* Hf5Se7Te3 [P3m1], neutral Te vacancy (site 1 of 3), 45-atom cell, from the pure elements: r²SCAN+D3(BJ) E_form 3.12 eV